Simulation summary

We ran r2SCAN on Y2Au8Ga [Immm] and found that its ε″ (interband, 0.5 eV) is 52, its ε″ (interband, 0.75 eV) is 41, its ε″ (interband, 1 eV) is 41, its ε″ (interband, 1.25 eV) is 38, its ε″ (interband, 1.5 eV) is 26 and its ε″ (interband, 2 eV) is 18.

When Ir$_3$Rh [#221] is calculated with r2SCAN, the ε″ (interband, 0.5 eV) is 90, the ε″ (interband, 0.75 eV) is 64, the ε″ (interband, 1 eV) is 48, the ε″ (interband, 1.25 eV) is 42, the ε″ (interband, 1.5 eV) is 39 and the ε″ (interband, 2 eV) is 37.

When SrCu3 [Pmmn] is calculated with r2SCAN, the ε″ (interband, 3 eV) is 6.2 and the ε″ (interband, 5 eV) is 3.4.

When Au$_4$Ba$_3$Ge$_2$ [#12] is calculated with r2SCAN, the ε″ (interband, 0.5 eV) is 60, the ε″ (interband, 0.75 eV) is 55, the ε″ (interband, 1 eV) is 27, the ε″ (interband, 1.25 eV) is 15, the ε″ (interband, 1.5 eV) is 16 and the ε″ (interband, 2 eV) is 15.

We ran r2SCAN on InMn$_2$Ti$_3$ [#123] and found that its ε″ (interband, 0.5 eV) is 13, its ε″ (interband, 0.75 eV) is 31, its ε″ (interband, 1 eV) is 27, its ε″ (interband, 1.25 eV) is 31, its ε″ (interband, 1.5 eV) is 26 and its ε″ (interband, 2 eV) is 34.

We ran r2SCAN on HfSc$_2$Se$_4$ [#65] and found that its ε″ (interband, 0.5 eV) is 5.9, its ε″ (interband, 0.75 eV) is 3.2, its ε″ (interband, 1 eV) is 7.5, its ε″ (interband, 1.25 eV) is 5.6, its ε″ (interband, 1.5 eV) is 3.2 and its ε″ (interband, 2 eV) is 1.4.

When CaLa$_2$P$_6$Ru$_6$ [#71] is calculated with r2SCAN, the ε″ (interband, 0.5 eV) is 33, the ε″ (interband, 0.75 eV) is 19, the ε″ (interband, 1 eV) is 16, the ε″ (interband, 1.25 eV) is 16, the ε″ (interband, 1.5 eV) is 14 and the ε″ (interband, 2 eV) is 14.

We ran r2SCAN on La3MgCo [C2/m] and found that its ε″ (interband, 0.5 eV) is 94, its ε″ (interband, 0.75 eV) is 58, its ε″ (interband, 1 eV) is 43, its ε″ (interband, 1.25 eV) is 32, its ε″ (interband, 1.5 eV) is 25 and its ε″ (interband, 2 eV) is 21.

When AsBiY$_2$ [#166] is calculated with r2SCAN+rVV10, the ε″ (interband, 0.5 eV) is 4.1, the ε″ (interband, 0.75 eV) is 6.5, the ε″ (interband, 1 eV) is 10, the ε″ (interband, 1.25 eV) is 13, the ε″ (interband, 1.5 eV) is 13 and the ε″ (interband, 2 eV) is 9.9.

When Ca$_2$OSb$_2$SrYb [#107] is calculated with r2SCAN+rVV10, the ε″ (interband, 0.5 eV) is 3.0, the ε″ (interband, 0.75 eV) is 2.7, the ε″ (interband, 1 eV) is 4.4, the ε″ (interband, 1.25 eV) is 2.5, the ε″ (interband, 1.5 eV) is 1.8 and the ε″ (interband, 2 eV) is 2.6.

When GdNi$_2$O$_4$ [#227] is calculated with r2SCAN+U, the ε″ (interband, 3 eV) is 0.40 and the ε″ (interband, 5 eV) is 3.5.

When MgNiZn$_3$ [#1] is calculated with r2SCAN, the ε″ (interband, 3 eV) is 16 and the ε″ (interband, 5 eV) is 5.3.

When Ag$_3$Al$_2$Au$_8$ [#10] is calculated with r2SCAN, the ε″ (interband, 0.5 eV) is 108, the ε″ (interband, 0.75 eV) is 59, the ε″ (interband, 1 eV) is 34, the ε″ (interband, 1.25 eV) is 21, the ε″ (interband, 1.5 eV) is 14 and the ε″ (interband, 2 eV) is 9.3.

When L12 NbRu$_3$ is calculated with r2SCAN, the ε″ (interband, 3 eV) is 24 and the ε″ (interband, 5 eV) is 12.

When Hf6C3ON2 [C2/m] is calculated with r2SCAN, the ε″ (interband, 3 eV) is 3.6 and the ε″ (interband, 5 eV) is 6.0.

When Ag$_2$Al$_3$Zn$_2$ [#12] is calculated with r2SCAN, the ε″ (interband, 3 eV) is 13 and the ε″ (interband, 5 eV) is 2.7.